First-principles data

1. MgCdZn2O4 (Pm), 2 + 2 superlattice: HSE06 calculated band gap 2.17 eV
2. Pd2CoNiSi4 (P4mm), 1 + 1 superlattice: optB88-vdW volume 13.3 Å³/atom
3. YTaGe2 (Pmc21): r²SCAN+rVV10 density of states within about 0.4 eV of the Fermi level 0.342 states/eV per atom
4. TaNbS2Te2 (P3m1): rSCAN (remark: doubtful: the average over energy may be far from the value at the Fermi level itself, and can even change the other way) density of states within about 0.4 eV of the Fermi level 0.706 states/eV per atom
5. In2MgZnSi2N6 (P1), 1 + 1 superlattice: r²SCAN+D4 mean electron effective mass 0.27 m_e
6. TaS2, sheet, two layers, parallel, S over Ta: PBE+D3(BJ) work function 5.93 eV
7. SnZnSe2, 2D sheet, two layers, parallel, Se over Se: HSE03 calculated smallest direct gap 1.167 eV
8. BiSbSeTe2, 2D sheet, two layers, turned 180°, Te over Bi: LDA (remark: doubtful) electron affinity 5.29 eV
9. Ga2AlBN2As2 (Pc), 2 + 2 superlattice: SevenNet-l3i5 (machine-learned potential) bulk modulus 74 GPa
10. Ge2N2O (Cmc21): RPBE mean electron effective mass 0.31 m_e
11. TiSnO4 (P-421m), 4 + 4 superlattice: MACE-MPA-0 (machine-learned potential) volume 11.6 Å³/atom
12. FeNiB2 (Pmc21): PBE density of states within about 0.4 eV of the Fermi level 0.410 states/eV per atom